According to DFT-HSE06, CuInMgTe3 (I-42d) has a heat of formation of -0.62 eV per atom.
According to r²SCAN+rVV10, Be2SeS (P-4m2) has a heat of formation of -1.07 eV per atom.
According to DFT-r2SCAN, calcite-type BO3Sc has a heat of formation of -3.27 eV per atom.
At the r²SCANh level, Ga31HoO48 (P1) shows a heat of formation of -2.08 eV per atom.
At the HSEsol level, CuPb11Sn4Te16 (P1) shows a heat of formation of -0.36 eV per atom.
At the DFT-r2SCAN level, CoMnP (Pnma) shows a heat of formation of -0.64 eV per atom.
At the r²SCAN+rVV10 level, La4Al2O (I4/mmm) shows a heat of formation of -1.05 eV per atom.
At the DFT-r2SCAN level, Ga2TiZn (P4/mmm) shows a heat of formation of -0.41 eV per atom.
According to DFT-HSE06, CuMnO6Sm2 (P21/c) has a heat of formation of -2.49 eV per atom.
At the optB86b-vdW level, CuSbTe (C2/m) shows a heat of formation of 0.06 eV per atom.
According to DFT-r2SCAN, Ba2MoO4 (I4/mmm) (ISPIN = 1) has a heat of formation of -2.67 eV per atom.
According to r²SCAN+rVV10, Bi2CuO4 (P4/ncc) has a heat of formation of -1.22 eV per atom.